When a (110) film of SrMgScCd (about 8 Å thick, with Ca for the outermost Sr) is calculated with DFT (LDA), the density of states within about 0.2 eV of the Fermi level is 1.236 states/eV per atom.
When a two-dimensional (2D) nanosheet of SbBr₃ (C2/m) (4-layer) is calculated with PBE+D3(BJ), the mean distance to the nearest neighbour is 2.825 Å, the height between the outermost atoms is 22.57 Å and the mean spacing of the layers is 6.420 Å.
When P on the C site (PC) in AlTi₂C MAX phase (1 of 8 replaced) is calculated with DFT-PBEsol, the lattice constant a is 3.077 Å, the lattice constant c is 13.65 Å, the mean distance from the doped site to its 6 nearest neighbours is 2.265 Å and the change in volume per atom is 2.657 %.
We ran DFT-PBEsol on Nb on the Cr site (NbCr) in Cr₂WP₃ (P6̄m2) (1 of 8 replaced) and found that its density of states within about 0.4 eV of the Fermi level is 0.546 states/eV per atom.